First-principles data

Formula, Symmetry, Theory, Result
W2CrAl, Immm, r2SCAN meta-GGA, electronic density of states N(E_F) with SO coupling 0.25 per eV per atom; atomization energy per atom with SOC 5.57 eV atom⁻¹
ZrTiBi intermetallic, Cmcm, r2SCAN meta-GGA, electronic density of states N(E_F) with SO coupling 0.54 per eV per atom
Pa2Os2In intermetallic, P4/mbm, r2SCAN meta-GGA, electronic density of states N(E_F) with SO coupling 0.82 per eV per atom
Mg2IrAu, I4/mmm, r2SCAN meta-GGA, electronic density of states N(E_F) with SO coupling 0.26 per eV per atom
cesium zinc antimonide (CsZn4Sb3), P4/mmm, r2SCAN+rVV10, electronic density of states N(E_F) with SO coupling 0.08 per eV per atom
MgNbNi2Sn2 intermetallic, R3m, r2SCAN meta-GGA, electronic density of states N(E_F) with SO coupling 0.45 per eV per atom
titanium nickel antimonide (Ti2NiSb2), P63/mmc, r2SCAN meta-GGA, electronic density of states N(E_F) with SO coupling 0.44 per eV per atom
silver gold antimonide (Ag6AuSb), P4/mmm, r2SCAN meta-GGA, electronic density of states N(E_F) with SO coupling 0.29 per eV per atom
radium sulfide (Ra6S5), C2/m, r2SCAN+rVV10, electronic density of states N(E_F) with SO coupling 0.34 per eV per atom
barium yttrium bismuth sulfide (Ba2Y2Bi2S), I4/mmm, r2SCAN+rVV10, electronic density of states N(E_F) with SO coupling 0.83 per eV per atom
cerium iridium germanide (CeIrGe), Pnma, r2SCAN meta-GGA, electronic density of states N(E_F) with SO coupling 1.21 per eV per atom
potassium chromium plutonium sulfide (K3CrPu3S8), R-3m, r2SCAN+rVV10, electronic density of states N(E_F) with SO coupling 0.61 per eV per atom